Calculated properties

Rh thermal ALD process RhH(PF3)4/O3/H2 on Rh(111), doses: 10 Pa for 2 s then 100 Pa for 10 s then 100 Pa for 10 s, with 5 s purges by a mean-field microkinetic model on optB88-vdW//rev-vdW-DF2 (worse than guessing on published processes) (remark: this model missed its lab check; self-limited growth; the precursor alone deposits more if its residues can form a compound; not yet steady; growth that counts as self-limited may still rise with the dose) => net Rh gain per ALD cycle at a substrate temperature of 200 °C 21 atoms/nm², net Rh gain per ALD cycle at a substrate temperature of 300 °C 3.7 atoms/nm², net Rh gain per ALD cycle at a substrate temperature of 400 °C 0.65 atoms/nm²